Within r2SCAN+rVV10, the reaction Si-H + HBr → Si-Br + H2 of one molecule with one Si-H bond in hydrogenated amorphous silicon, with 10% H (modelled as H12Si108) (at one 1.5 Å bond picked for a low product, with the attacked Si bonded to 1 H and 3 Si, and the leaving H to 1 Si) (remark: this method missed its lab check on reaction energies; a learned potential made the glass; some cells of the glass have a lower form) is found to have a reaction Gibbs energy including by-product desorption to the gas phase at 25 °C and 1 bar of each gas of -0.92 eV, a reaction Gibbs energy including by-product desorption to the gas phase at 400 °C and 1 bar of each gas of -0.82 eV and a reaction Gibbs energy including by-product desorption to the gas phase at 900 °C and 1 bar of each gas of -0.73 eV.
Within r2SCAN+rVV10, the reaction Mg-O + HF → Mg-F + H-O of one molecule with one Mg-O bond in amorphous MgAl2O4 (at one 2.01 Å bond picked for a low transition state, with the attacked Mg bonded to 5 O, and the leaving O to 2 Al and 1 Mg at angles of 98° and 151° to the bond) (remark: this method missed its lab check on reaction energies; a learned potential made the glass; other bonds change too; the search is unsure in glasses with a metal; the attacked bond doesn't fully break) is found to have a Gibbs free energy of reaction at 25 °C with each gas at 1 bar of -0.54 eV, a Gibbs free energy of reaction at 400 °C with each gas at 1 bar of 0.07 eV and a Gibbs free energy of reaction at 900 °C with each gas at 1 bar of 0.87 eV.
Within r2SCAN+rVV10, the reaction Nb-O + HBr → Nb-Br + H-O of one molecule with one Nb-O bond in a-Nb2O5 (for one representative 2.01 Å Nb–O bond, attacked Nb coordinated by 5 O, leaving O by 2 Nb, Nb–O–Nb angle 141°) (remark: this method missed its lab check on reaction energies; a learned potential made the glass; other bonds change too; the search is unsure in glasses with a metal; the molecule splits at another bond first; the attacked bond doesn't fully break) is found to have a Gibbs free energy of reaction at 25 °C with each gas at 1 bar of 0.43 eV, a Gibbs free energy of reaction at 400 °C with each gas at 1 bar of 1.01 eV and a Gibbs free energy of reaction at 900 °C with each gas at 1 bar of 1.74 eV.